Simulation summary

DFT (PBEsol) predicts that the (0001) surface of RbMo3Se3 (space group P63/m) (8.9 Å film) has an EA of 4.2 eV.

HSE06 hybrid DFT predicts that a (0001)-oriented surface of RhAl3 (space group P6_3/mmc, No. 194) (7.7 Å slab) has a work function Φ of 3.6 eV.

rev-vdW-DF2 gives ordered SnSTe0.75Se0.25 (space group Pm, No. 6) a ΔEf of -0.3 eV per atom.

SevenNet-0 (machine-learned potential) gives a (100)-oriented surface of rubidium tetrachlorochromate(II) (Rb2CrCl4) (space group I4/mmm, No. 139) (7.4 Å slab) a γ_surf of 0.2 J m⁻².

r2SCAN+SOC predicts that a (110)-oriented surface of SrMg2Y (space group P4/mmm, No. 123) (13.9 Å slab) has a near-Fermi-level density of states (DOS, window half-width ≈ 0.2 eV) of 1.105 states/eV per atom.

r2SCAN meta-GGA gives a (101)-oriented surface of Ti5GaSb2 (space group I4/mcm, No. 140) (6.9 Å slab) a ⟨dNN⟩ of 2.695 Å, a film thickness measured between the outermost atomic centers of 5.744 Å and a minimum interatomic distance of 2.609 Å.

M11 gives the neutral Al vacancy (V_Al) (site 2 of 2) in Ga4Al2N3P3 (space group P2, No. 3) (24-atom supercell) (remark: doubtful) a M_tot per cell of 0.250 μB and a maximum local spin moment of 0.046 μB.

TM predicts that B5As3Sb2 (space group C2, No. 5) (remark: doubtful: it includes the strain energy of another functional's geometry) has a ΔEf of 0.2 eV per atom.